{"formula": "CaMgAgAlS4", "sg": "I-4", "xc": "TPSSh", "remark": "doubtful: it includes the strain energy of another functional's geometry", "mixing enthalpy with respect to I-42m Mg2AgAlS4 and I-42m Ca2AgAlS4 [meV/atom]": -4.124}
{"formula": "Sn2GeSe3", "sg": "Cm", "xc": "HSE06", "mean atomic volume [Å³/atom]": 26.5}
{"formula": "SrO2", "sg": "Immm", "xc": "vdW-DF2", "lowest Γ-point phonon frequency excluding acoustic modes (imaginary reported as negative) [cm^-1]": 180.1}
{"formula": "BaAl2ZrO6", "sg": "P-3m1", "xc": "MACE-MPA-0 (machine-learned potential)", "remark": "without LO-TO splitting", "top zone-centre optical mode [cm^-1]": 914}
{"formula": "BeZn4Se5", "sg": "R3m", "xc": "r2SCAN+D3(BJ)-ATM", "hole effective mass mh* harmonically averaged over directions [m_e]": 0.330}
{"formula": "KCuTe", "sg": "P63/mmc", "xc": "r2SCAN", "E_form [eV/atom]": -0.71}
{"formula": "Ga2InB2P5", "sg": "Cm", "xc": "MACE-MPA-0 (machine-learned potential)", "Debye temperature from elastic constants [K]": 401.9}
{"formula": "La2Ti4Co3Ir", "sg": "Amm2", "xc": "r2SCAN", "mean atomic volume [Å³/atom]": 18.2}
{"formula": "Mn6Bi3SeS2", "sg": "C2/m", "xc": "SevenNet-l3i5 (machine-learned potential)", "E_form [eV/atom]": -0.05}
{"formula": "Cd2MnI5Cl", "sg": "Cm", "case": "uniaxial strain ∥ [100]: -1.5%", "xc": "HSE06", "magnetic moment [μB per atom]": 0.56}
{"formula": "Li7TaO6", "sg": "R3", "case": "uniaxial strain ∥ [0001]: -2.4%", "xc": "r2SCAN50+SOC", "computed lowest direct bandgap [eV]": 9.734}
{"formula": "Sc2HfN", "sg": "Immm", "xc": "HSE06", "density of states within about 0.2 eV of the Fermi energy [states/eV per atom]": 0.466, "Fermi velocity averaged over the Fermi surface [10⁵ m/s]": 3.900}
{"formula": "Cd2ZnS2Te", "sg": "I-4m2", "xc": "r2SCAN", "mean atomic volume [Å³/atom]": 26.2}
{"formula": "ZnInGaHfN4", "sg": "Pm", "xc": "HSE06", "E_form [eV/atom]": -0.52}
{"formula": "K4Na2AsBi", "sg": "P-6m2", "xc": "PBEsol", "elastic stiffness c44 [GPa]": 8.14, "Poisson's ratio from the Hill-averaged bulk and shear moduli": 0.245, "longitudinal sound speed in the polycrystalline material [km s⁻¹]": 3.103, "transverse sound velocity vt of the polycrystalline aggregate [km s⁻¹]": 1.804, "Debye temperature from elastic constants [K]": 181.6}
{"formula": "Gd3CuAg2O6", "sg": "C2/m", "xc": "HSE06", "E_form [eV/atom]": -2.30}